Computed values

When tetragonal La$_{3}$Se$_{2}$S in I4/mmm, #139 is calculated with r²SCAN+rVV10 (remark: metallic, and in good metals electrons carry most of the heat), the ratio of bulk to shear moduli (K/G) is 2.17, the longitudinal elastic wave velocity (v$_{l}$) is 4.54 km s⁻¹, the transverse elastic wave velocity v$_{t}$ is 2.43 km s⁻¹, the average sound velocity is 2.71 km s⁻¹, the Debye temperature T$_{D}$ is 269 K and the minimum lattice thermal conductivity is 0.58 W/mK. We ran r²SCAN+U on monoclinic MnP$_{2}$O$_{7}$ in P2$_{1}$/c, #14 and found that its ratio of bulk to shear moduli (K/G) is 1.46, its longitudinal elastic wave velocity (v$_{l}$) is 7.17 km s⁻¹, its transverse elastic wave velocity v$_{t}$ is 4.29 km s⁻¹, its average sound velocity is 4.75 km s⁻¹, its Debye temperature T$_{D}$ is 625 K and its minimum lattice thermal conductivity is 1.7 W/mK.